We ran transition-state theory on optB88-vdW//r2SCAN+rVV10 (no better than guessing on published processes) on the initial uptake of tricarbonyl(trimethylenemethane)ruthenium with no inhibitor on clean Cu(110) vs. amorphous SiO₂ with 4.1 OH/nm² (precursor gas at 10 Pa) (remark: r2SCAN+rVV10 missed its lab check on sticking probabilities; first steps on ideal surfaces, not a film's selectivity; one patch of a glass that a learned potential made; the limits are for a further step that takes 1 s or no time; the reference surface relaxed to a lower form; the slab has a lower form; this approach missed its lab check on selectivity; uptake on Cu(110) may be too high) and found that its lower limit of log10 of the uptake rate on Cu(110) over that on SiO2 (250 °C) is 4.7, its lower limit of log10 of the uptake rate on Cu(110) over that on SiO2 (350 °C) is 4.8, its upper limit of log10 of the uptake rate on Cu(110) over that on SiO2 (250 °C) is 6.9 and its upper limit of log10 of the uptake rate on Cu(110) over that on SiO2 (350 °C) is 8.7.